DFT results

monoclinic Ba2GaSnP (P21/m), n-type conduction / r2SCAN with spin–orbit coupling (remark: The undoped crystal's own electrons and holes change the coefficient by 10 μV/K or more up to 10¹⁹ per cm³ at 300 K, up to 10²⁰ at 600 K and up to 10²⁰ at 900 K, and the second set's often at heavier doping and lower temperature too. Those values, of which some even have their sign reversed, hang on the gap, and on giving electrons and holes the same relaxation time. r2SCAN usually makes a gap too narrow. HSE06 gives these bands a gap of 0.25 eV) / maximum S²σ/τ at 300 K: 13 ×10¹⁰ W/(m K² s) / maximum S²σ/τ at 600 K: 24 ×10¹⁰ W/(m K² s) / maximum S²σ/τ at 900 K: 30 ×10¹⁰ W/(m K² s)
monoclinic Ga3SiCN3 (Pm), at a temperature of 300 K / r2SCAN / phononic part of the thermal conductivity: 130 W/m·K / isotopically pure lattice thermal conductivity: 140 W/m·K / κ_lat (grain size 100 nm): 30 W/m·K / thermal diffusivity of the lattice: 54 mm²/s / isochoric volumetric heat capacity: 2.47 MJ/(m³ K) / specific-heat-weighted anharmonic phonon linewidth in percent of frequency: 0.29
cubic Ru3Sn7 (Im-3m), at a temperature of 300 K / r2SCAN / median mean free path of heat carriers: 41 nm / median vg of heat-carrying phonons: 2.5 km s⁻¹ / median lifetime of heat-carrying phonons: 12 ps
Ti2GaC MAX phase / r2SCAN / thermal pressure coefficient along the a axis at 300 K: 3.4 MPa/K / temperature derivative of thermal pressure in the b direction at 300 K: 3.4 MPa/K / thermal pressure coefficient along the c axis at 300 K: 3.2 MPa/K